Simulation summary

r2SCAN meta-GGA gives hexagonal N2 S1 Sn1 Zr4 (P6̄m2) an unscreened Drude plasma frequency ħω_p of 5.01 eV, a minimum Drude plasma frequency over polarization directions of 3.04 eV, an energy of the lowest-lying plasmon of 16.88 eV, a plasmonic figure of merit −ε′/ε″ at 633 nm of 0.07, a solar absorptance of an opaque sample of 39 % and a visible transmittance T_vis at a film thickness of 10 nm of 26 %.
r2SCAN meta-GGA predicts that HfRhGe2 (Pbam) has a n(Hf 5d) per atom summed over filled states of 3.2, an occupied Hf 5d band centre relative to E_F of -2.94 eV, a n(Rh 4d) per atom summed over filled states of 8.3, an occupied Rh 4d band centre relative to E_F of -3.36 eV, a n(Ge 4s) per atom summed over filled states of 1.3 and an occupied Ge 4s band centre relative to E_F of -9.44 eV.
r2SCAN+rVV10 shifted to the HSE06 gap gives rhombohedral Bi1 K1 Po2 (R3̄m) an ordinary refractive index at 589 nm of 4.85 and a refractive index n_c at 589 nm of 4.53.
r2SCAN meta-GGA gives orthorhombic B1 Mo1 W1 (Fmmm) a reflectivity for light of wavelength 450 nm of 53 %, a reflectivity for light of wavelength 550 nm of 53 %, a reflectivity for light of wavelength 633 nm of 52 % and a reflectivity for light of wavelength 650 nm of 52 %.